Calculated properties

According to HSE06+D3(BJ), an ultrathin sheet of niobium ditelluride (space group P6$_3$/mmc, hexagonal) (3-layer) has a D(E) averaged from about 0.2 eV below to about 0.2 eV above E$_F$ of 0.552 states/eV per atom. At the EV93 level, a (0 1 0)-oriented surface of Hf$_2$CoSi$_2$ (space group C2/m, monoclinic) (film thickness 7.7 Å) shows a vacuum work function of 3.95 eV. At the DFT-PBEsol level, a (0 0 1)-oriented surface of MnP-type nickel monosilicide (space group Pnma, orthorhombic) (film thickness 5.5 Å) shows a surface energy per unit area of 2.08 J/m2. At the DFT (LDA) level, an ultrathin sheet of V$_2$CdBr$_6$ (space group C2/m, monoclinic) (1-layer slab) (remark: not the ground state) shows a largest local magnetic moment (spin contribution) of 2.841 Bohr magnetons. At the optB88-vdW level, neutral interstitial hydrogen in PtAgF$_6$ (space group R$\bar{3}$, rhombohedral) (supercell size: 32 atoms) shows a D(E) averaged from about 0.4 eV below to about 0.4 eV above E$_F$ of 0.621 states/eV per atom. At the WC level, epsilon-Ag3Sn (space group Pmmn) shows a D(E) averaged from about 0.2 eV below to about 0.2 eV above E$_F$ of 0.267 states/eV per atom. According to DFT-PBEsol, Ni$_2$Sn$_3$ (space group R$\bar{3}$c, rhombohedral) has a lattice parameter a of 6.372 Å, a lattice constant c of 16.34 Å, a D$_{calc}$ of 8.210 g/cm3, an average distance from each atom to its closest neighbor of 2.528 Å and a minimum interatomic distance of 2.528 Å. At the DFT (r2SCAN) level, the (110) surface of W5Ir4Ni (space group P4/mmm) (5.8 Å film) shows an average distance from each atom to its closest neighbor of 2.662 Å, a height difference between the highest and lowest nuclei in the film of 3.851 Å and a minimum interatomic distance of 2.508 Å.